{"formula": "polar orthorhombic hafnium oxide", "sg": "Pca2_1, no. 29", "case": "C_O-Zr_Hf, charge +1, spin 1/2, on the O site with 4 Hf at a mean 2.18 Å, about C1 symmetry, nucleus: Hf with 7 O at 2.03 to 2.25 Å, 4.51 Å from the atom with the most spin", "xc": "r2SCAN on HSE06 geometries", "remark": "the electron may be partly the host's own; the isotropic part lacks core polarization", "Hf-177 isotropic HFCC [MHz]": 12.8, "¹⁷⁷Hf dipolar HFC A_dip (A∥ = A_iso + 2A_dip) [MHz]": 1.02}
{"formula": "hexagonal boron nitride", "case": "N_B-V_B, at the measured lattice, charge +1, spin 1, about C2v symmetry, nucleus: N with 2 N at 1.36 to 1.39 Å, part of the defect and with the most spin, mean of 2 alike", "xc": "hybrid DFT (HSE06)", "¹⁴N isotropic hyperfine coupling constant [MHz]": 18.4, "axial part b of the ¹⁴N hyperfine interaction (A∥ = a_iso + 2b) [MHz]": 18.2, "CQ(¹⁴N) [MHz]": 4.45, "η": 0.15, "local spin population from Voronoi analysis [electrons]": 0.616, "s-orbital spin population in the atom's PAW sphere [electrons]": 0.021}
{"formula": "a-In-Zn-O (cation ratio In:Zn = 1:3)", "case": "O atom (bonded to 2 In and 2 Zn; 3.33 Å from the defect) at interstitial H (charge +1; as a hydroxyl; nearest metals Zn at 2.3 Å, Zn at 2.5 Å, Zn at 2.5 Å, Zn at 2.5 Å and In at 2.6 Å)", "xc": "LAK on r2SCAN geometries", "remark": "such values missed their lab check; a learned potential made the glass", "nuclear quadrupole coupling constant C_Q of ¹⁷O [MHz]": 1.08}
{"formula": "Ir adatom on Nb(100)", "xc": "RPBE", "remark": "the same calculation in r2SCAN+rVV10 missed its lab check on barriers", "ΔE_hop, easy direction [eV]": 1.826, "activation barrier for atomic exchange between the adatom and the surface layer [eV]": 1.507}
{"formula": "single Co adatom on Ru(0001) with Zn in a quarter of its top layer", "xc": "r2SCAN+rVV10", "remark": "not checked against measurements; the slab's magnetism may be an artefact; the added element's arrangement is assumed", "ΔE_hop, easy direction [eV]": 0.510}
{"formula": "gaseous Sc(OAc)3", "case": "name: tris(acetato)scandium", "xc": "PBE0-D3(BJ)//ωB97X-D3(BJ)", "remark": "not checked against measurements", "vertical ionization potential [eV]": 10.16, "adiabatic ionisation potential (AIP) for forming the rearranged cation [eV]": 9.46}
{"formula": "α-quartz GeO2", "sg": "P3121", "case": "Mn on Ge's site", "xc": "r2SCAN with HSE06 band edges", "remark": "less sure for a partly filled d or f shell; the host's gap may be too narrow; this method missed its lab check", "donor level (+1/0) above Ev [eV]": 2.47, "donor level (+1/0) below Ec [eV]": 3.02, "acceptor level (0/−1) above Ev [eV]": 3.99, "acceptor level (0/−1) below Ec [eV]": 1.50}
{"formula": "the intermediate in the aqueous cleavage of the Si-O bond of Si(OH)2-O in the ring Si(OH)2O(SiH2O)2 (a cluster model of strained SiO2) by H2F3⁻", "case": "3 further explicit waters, etchant at 1 mol/L, associative path; at this point: adduct", "xc": "ωB97M-V/SMD//B3LYP-D4", "Si-O WBO (bond to leaving group)": 0.63, "intrinsic atomic orbital partial charge on the central silicon atom [e]": 1.90, "IAO partial charge of the leaving oxygen atom [e]": -1.01, "WBI of the newly formed Si–F bond": 0.48}